Computed values

Calculations on K2Cd (P6/mmm, #191) with DFT-PBEsol (remark: without LO-TO splitting) yield a highest optical phonon frequency at Γ of 113 cm⁻¹.